When LuMoN3 (R3c) is calculated with r2SCAN+rVV10, the E_form is -1.09 eV per atom.